DFT results

DFT-r2SCAN gives an O atom (bonded to 1 Ga and 2 Zn; 3.03 Å from the defect) at interstitial H (charge -1; as H on metal; nearest metals Zn at 1.6 Å, Zn at 1.8 Å, Zn at 2.8 Å, Zn at 3.2 Å and Ga at 3.3 Å) in amorphous Ga-Zn mixed oxide with a molar Ga-to-Zn ratio of 1:2 (remark: such values missed their lab check; a learned potential made the glass; usually not the lowest form at this charge; includes a lasting rearrangement of the glass) a C_Q (e²qQ/h) of ¹⁷O of 5.35 MHz and an asymmetry parameter η of the electric field gradient tensor of 0.16.

r²SCAN+rVV10 predicts that free-standing wz-AlN(0001) (bulk space group P6_3mc, thickness of 6 cation layers) (2×2 cell, with 3 × (OH⁻ added on the positive face and H⁺ added on the negative face) per 33 Å² cell) (remark: not checked against measurements) has an interlayer relaxation between cation layers 1 and 2 relative to the bulk (numbered from the positive polar surface) of 8.6 %, an interlayer relaxation between cation layers 2 and 3 relative to the bulk (numbered from the positive polar surface) of 0.2 %, an interlayer relaxation between cation layers 3 and 4 relative to the bulk (numbered from the positive polar surface) of 0.4 %, an interlayer relaxation between cation layers 4 and 5 relative to the bulk (numbered from the positive polar surface) of 0.4 % and an interlayer relaxation between cation layers 5 and 6 relative to the bulk (numbered from the positive polar surface) of 0.6 %.

r²SCAN ΔSCF on r²SCAN+rVV10 geometries predicts that a surface Mo atom (bonded to 10 Mo, and to 2 F of the adsorbate; 0.1 Å above the adsorbate-free surface's top heavy atom) beside reacted F2 (split into 2 × F (on Mo)) on bare Mo(110) (coverage 0.89 per nm²) (remark: its lab check passed, but had no case like this; other products may be lower) has a BE(Mo 3d5/2) relative to the Fermi edge with single-line experimental calibration of 228.02 eV, a Mo 3d5/2 BE shift from the substrate signal of 0.13 eV, a Mo 3d5/2 core-level shift excluding final-state screening, relative to the same line of the substrate of 0.31 eV and a final-state contribution to the Mo 3d5/2 core-level shift relative to the substrate peak of -0.18 eV.

RPBE gives the bcc Mo(110) / 7.2 N atoms per nm² / hcp Ru(0001) junction (listed from the bottom up, matched at 14:15 surface cells, strained by up to 1.4%, each crystal's close-packed rows turned from the last one's by 11°) (remark: the same calculation in r2SCAN missed its lab check; an idealized interface; the parted faces rebuild) a W_sep,min of 3.08 J/m^2.

DFT-r2SCAN gives O vacancy with 2 added H atoms near the amorphous HfO2/amorphous SiO2 interface (0.3 Å into the amorphous HfO2 from interface 1) (remark: one site in one model; the same calculation in HSE06 missed its lab check) an E_t − E_v (+2/0), a-HfO2 of 2.06 eV.

DFT-r2SCAN gives nitrogen substituting for oxygen in amorphous InGaZnO4 (at an O site originally bonded to Ga at 1.83 Å, Ga at 1.85 Å, Zn at 1.96 Å) (remark: a learned potential made the glass; not checked against measurements, and a related check on crystals missed; the RPA puts such levels lower in energy; one site in one model) an E_c − ε(+1/−1) of 0.79 eV.

ωB97M-V//ωB97X-D3(BJ) predicts that the homogeneous gas reaction AlH(CH3)2 + NH2 → Al(CH3)2 + NH3 (abstraction route) has a heat of reaction ΔH at 298 K of -83.6 kJ mol⁻¹, a Gibbs free energy of reaction at 100 °C and 1 bar of -80.6 kJ mol⁻¹, a Gibbs free energy of reaction at 200 °C and 1 bar of -79.6 kJ mol⁻¹, a Gibbs free energy of reaction at 300 °C and 1 bar of -78.6 kJ mol⁻¹ and a Gibbs free energy of reaction at 400 °C and 1 bar of -77.4 kJ mol⁻¹.

r²SCAN on r²SCAN+rVV10 geometries gives an S atom (in F3S, which has no bond to the surface; bonded to 3 F) of reacted SF6 (split into F3S (with no bond to the surface) and 3 × F (on Ru)) on (2×2)-O/Ru(0001) (0.25 ML, hcp hollow) (coverage 0.99 per nm²) (remark: other products may be lower; a charge-transfer final state, so the main line may lie higher) a net Bader charge of the core-ionized sulfur atom, core-hole charge included of 2.00 e and an increase in the adsorbate's Bader electron population with the core hole (an overestimate of the charge transfer) of 0.88.

r²SCAN + Boltzmann transport with a constant mean free path predicts that ζ′-SnAu5 (r2SCAN structure) (remark: not checked against measurements) has a transverse ordinary magnetoresistance Δρ/ρ_0 (three-axis mean, B × mean free path = 100 T·nm) of 2.3 %, a transverse ordinary magnetoresistance Δρ/ρ_0 (three-axis mean, B × mean free path = 1000 T·nm) of 52 %, an orbital LMR at B × MFP = 100 T nm (mean of three axes) of 1.2 % and an orbital LMR at B × MFP = 1000 T nm (mean of three axes) of 31 %.

r²SCAN-D4//ωB97X-D3(BJ) gives dissociative attachment of an electron to the isolated 1:1 pyridine adduct of GaF3 to give the GaF3⁻ anion and free pyridine (py: pyridine) (remark: not checked against measurements) a thermochemical threshold at 0 K of -0.17 eV.

DFT-r2SCAN gives a Ga atom (bonded to 4 O and 1 H; to 4 O without the defect; 1.87 Å from the defect) at an O vacancy holding two H (charge 0; as two H on metals; the missing O was bonded to 3 Ga; nearest metals Ga at 1.6 Å, Ga at 1.8 Å, Ga at 2.7 Å, Ga at 2.8 Å and Ga at 3.4 Å) in Ga2O3 in the amorphous state (remark: such values missed their lab check; a learned potential made the glass) a C_Q(⁷¹Ga) of 25.0 MHz and an asymmetry parameter η of the electric field gradient tensor of 0.49.

transition-state theory on optB88-vdW//r²SCAN+rVV10 gives the reaction HfCl4 → HfCl3* + Cl* at a full inhibitor layer of dichlorodimethylsilane (bound by SiMe2Cl2 → SiC2H6* + 2 Cl*; 2.0 per nm²), less one molecule per cell, on bare W(110) (1.48 nm² cell, gas at 10 Pa) (remark: not checked against measurements; from a constrained structure, not a true saddle; the inhibitors move aside, over an unknown barrier; with estimated vibrations) an activation energy of the reaction from the adsorbed state, from the local Arrhenius slope at 250 °C of 0.42 eV, a lg(k/s⁻¹) for the reaction starting from the adsorbed state, 250 °C of 9.1, a log k_b (base 10, backward reaction, s⁻¹) at 250 °C of 11.1 and a log10(r_fwd / s⁻¹) per site at 250 °C, reverse reaction neglected of 4.1.

DFT-r2SCAN predicts that a Zn atom (neighbours O at 1.83, 1.91 and 2.20 Å; H at 1.65 Å; nearest metal Ga at 2.74 Å; 1.65 Å from the defect) at an O vacancy holding one H (charge +1; as H on metal; the missing O was bonded to 1 In and 3 Zn; nearest metals Zn at 1.8 Å, In at 2.1 Å, Zn at 2.3 Å, Zn at 2.5 Å and Zn at 3.6 Å) in amorphous 1:1:2 indium-gallium-zinc oxide (remark: not checked against measurements; a learned potential made the glass; without the cell's charged background, about 0.2 eV higher per unit of positive charge; with the core hole its sign may differ) has an initial-state contribution to the Zn 1s binding energy shift from the average over Zn atoms in the defect-free film of 0.74 eV and an initial-state Zn 1s core-level binding energy shift relative to the same atom in the defect-free structure of 0.97 eV.

transition-state theory on optB88-vdW//r²SCAN+rVV10 predicts that the reaction [C2H3O2]* + HfCl4 → Cl* + [C2H3O2]HfCl3 at a full inhibitor layer of acetic acid (bound by AcOH + NH2* → C2H3O2* + NH3; 4.3 per nm²), less one molecule per cell, on a-Si3N4 slab terminated by NH2 (4.3 nm⁻²) and NH (4.3 nm⁻²) (1.16 nm² cell, gas at 10 Pa) (remark: not checked against measurements; its edge-sharing tetrahedra may be unusually reactive; one patch of a glass that a learned potential made; the slab has a lower form; with estimated vibrations) has a lg(k/s⁻¹) for the reaction starting from the adsorbed state, 250 °C of -9.6.

ωB97M-V//ωB97X-D3(BJ) gives gaseous Ni(dmap)2 (name: bis(1-dimethylamino-2-propoxo)nickel) a Ni(3d) character of the attached electron's orbital at the anion's equilibrium geometry of 90 %, an O(2p) character of the attached electron's orbital at the anion's equilibrium geometry of 8 % and an RMS radius of the excess-electron orbital in the relaxed anion of 1.0 Å.

PBE0-D3(BJ) gives the gas-phase reaction SiH2(NMe2)2 + H2O → SiH2(NMe2)(OH) + HNMe2 (remark: not checked against measurements; the barrier from the reactants' complex may be much higher) an enthalpy of activation at 298 K (one step, relative to separated reactants) of 54.5 kJ mol⁻¹ and a S(TS) − ΣS(separated reactants) at 298 K and 1 bar, one step of -161 J/(mol K).